Simulation summary

Q: What does DFT (PBEsol) give for CdF$_{8}$Mg$_{2}$Pb (space group I4/mmm, #139)?
A: The heat of formation is -2.76 eV/atom.

Task: estimate the MACE-MPA-0 (machine-learned potential) result for CSi$_{12}$Sn$_{3}$ (space group P3m1, #156).
Answer: heat of formation 0.17 eV/atom